Computed values

Q: What does r2SCAN on HSE06 geometries give for Be on Si's site in 4H-SiC (P63mc) (4H polytype, charge -1, spin 1/2, on the hexagonal site of Si, about Cs symmetry, nucleus: Si with 4 C at 1.86 to 1.90 Å, 1.86 Å from the atom with the most spin) (remark: the isotropic part lacks core polarization)?
A: The isotropic hyperfine constant a(²⁹Si) is 24.1 MHz and the axial component b of the ²⁹Si hyperfine tensor (A∥ = a + 2b) is 0.51 MHz.

Task: estimate the DFT-HSE06 result for Au on Si's site next to Ge on Si's site in diamond cubic Si (Fd-3m) (charge +1, spin 1, about Cs symmetry, nucleus: Si with 3 Si at 2.34 to 2.37 Å and 1 Au at 2.43 Å, 2.43 Å from the atom with the most spin, mean of 2 alike) (remark: the ground state is unsure; the isotropic part lacks core polarization).
Answer: isotropic hyperfine constant a(²⁹Si) -36.8 MHz and axial component b of the ²⁹Si hyperfine tensor (A∥ = a + 2b) -15.0 MHz